| Crystal | System | Method | Remark | Core-level O 1s binding energy (from the vacuum level of the adsorbate-free surface, calibrated to one measured line) [eV] | Core-level O 1s binding-energy shift (relative to the substrate's own line) [eV] | Initial-state part of the O 1s shift (relative to the substrate's own line) [eV] | Final-state (screening) part of the O 1s shift (relative to the substrate's own line) [eV] |
|---|---|---|---|---|---|---|---|
| hydroxylated α-cristobalite SiO$_2$(101) (single silanols, 4.9 OH/nm²) | surface O atom (bonded to Si, and to Mo of the adsorbate; 0.3 Å below the adsorbate-free surface's top heavy atom) beside the adsorbed product of the step O-MoCl3(OH)* + H2O → O-MoCl2(OH)2* + HCl (earlier: MoCl5 binds at O-H and loses Cl as HCl, then H2O replaces the grafted group's Cl with OH, releasing HCl), areal coverage of 0.61 per square nanometer | r2SCAN ΔSCF on r2SCAN+rVV10 geometries | its lab check passed, but had no case like this; the product may have lower forms | 538.25 | 0.28 | 1.34 | -1.06 |